Calculated properties

In2Ga3N5 (space group Cm), neutral N interstitial, 30-atom cell, from the pure elements by WC (remark: doubtful: it includes the strain energy of another functional's geometry) -> defect formation energy 3.3 eV
β-KP₂BiSe₆, neutral Vac_Se defect (site 6 of 6), 40-atom host supercell, chemical potentials taken from the elemental phases by DFT-HSE06 -> defect formation energy 1.0 eV